DFT results

compound; space group; method; remark; highest optical phonon frequency at Γ [cm-1]
InCu3Se4; I-42m; PBEsol; without LO-TO splitting; 230
MgRhZn; I4/mmm; PBEsol; without LO-TO splitting; 253
Ba2V2O7; C2/m; PBEsol; without LO-TO splitting; 896
CoRh8; I4/mmm; PBEsol; "not the ground state; without LO-TO splitting"; 241
Ni4Sc3Y; R-3m; PET-OMat-S (machine-learned potential); without LO-TO splitting; 256
RuZr5; C2/m; PET-OMat-S (machine-learned potential); without LO-TO splitting; 199
AuNiLa2Mg4; Amm2; MACE-MPA-0 (machine-learned potential); without LO-TO splitting; 243
RbHgTlCl6; P312; PBEsol; without LO-TO splitting; 241
Zr3CoAl3Sn2; P-62m; MACE-MPA-0 (machine-learned potential); without LO-TO splitting; 329
PtRhScMg; F-43m; PET-MAD-S 1.6 (machine-learned potential); without LO-TO splitting; 296
CsZnBr3; C2/m; PET-MAD-S 1.6 (machine-learned potential); without LO-TO splitting; 244
AuAgNa2Te2; P-6m2; MACE-MPA-0 (machine-learned potential); without LO-TO splitting; 149
HfZrTi2As2; I4mm; PET-OMAD-S (machine-learned potential); without LO-TO splitting; 331
Cs2TeCl4Br2; I4/mmm; PET-OMAD-S (machine-learned potential); without LO-TO splitting; 264
SnCuAg2; Pmmn; PET-OMat-S (machine-learned potential); without LO-TO splitting; 155
PtTa; Cmcm; PBEsol; without LO-TO splitting; 195
Pb5SSe2Te2; I4mm; PBEsol; without LO-TO splitting; 194
CoFe4Mn; P3m1; SevenNet-0 (machine-learned potential); without LO-TO splitting; 336
PtHf4S10; C2/m; rVV10; without LO-TO splitting; 330
NaIBr2; P63/mmc; PET-OMat-S (machine-learned potential); without LO-TO splitting; 202
AlPd2Ba; Pmmn; PET-MAD-S 1.6 (machine-learned potential); without LO-TO splitting; 288
Mg3Zr4; P63/m; PBEsol; without LO-TO splitting; 274
NbIr2; I41/amd; PET-OMat-S (machine-learned potential); without LO-TO splitting; 255
Ru2TaGe; I4/mmm; PET-OMAD-S (machine-learned potential); without LO-TO splitting; 226
PtNi2Si4; R-3m; PBEsol; without LO-TO splitting; 384
MnFe3Ni2; C2/m; PBEsol; "doubtful; without LO-TO splitting"; 310
Sc2Ga3AlN6; C2/m; MACE-MPA-0 (machine-learned potential); without LO-TO splitting; 623
Al2GaIn3N6; C2; PBEsol; without LO-TO splitting; 680
Cu2Pt3; P-3m1; MEAM (force field); without LO-TO splitting; 168
Ni2SrF6; P-31m; PBEsol; without LO-TO splitting; 456
Rh2HfY2; P4/mbm; PBEsol; without LO-TO splitting; 189
Mn3Zr3Ge2Si; P-62m; MACE-MPA-0 (machine-learned potential); without LO-TO splitting; 377